Computed values

We ran evGW0@r²SCAN on GeSi7 (Cm) (-2.4% biaxial strain in the (001) plane) and found that its theoretical band gap E_g is 0.86 eV.